Nb4N3 (space group I4/mmm), Li solute, rich limits set by the pure elements or spontaneous vacancies, ignoring other compounds by PBEsol on r2SCAN geometries (remark: the same calculation in r2SCAN missed its lab check) => equilibrium activation energy of diffusion by Nb vacancies, from its most stable site (Nb-rich) 5.66 eV, equilibrium activation energy of diffusion by Nb vacancies, from its most stable site (N-rich) 3.62 eV
niobium subnitride (space group P-31m), Ge solute, rich limits set by the pure elements or spontaneous vacancies, ignoring other compounds by optB86b-vdW on r2SCAN geometries (remark: the same calculation in r2SCAN missed its lab check) => equilibrium activation energy of diffusion by Nb vacancies, from its most stable site (Nb-rich) 5.97 eV, equilibrium activation energy of diffusion by Nb vacancies, from its most stable site (N-rich) 3.95 eV
niobium(III) nitride (space group P-6m2), Bi solute, rich limits set by the pure elements or spontaneous vacancies, ignoring other compounds by RPBE on r2SCAN geometries (remark: the same calculation in r2SCAN missed its lab check) => equilibrium activation energy of diffusion by Nb vacancies, from its most stable site (Nb-rich) 5.44 eV, equilibrium activation energy of diffusion by Nb vacancies, from its most stable site (N-rich) 3.53 eV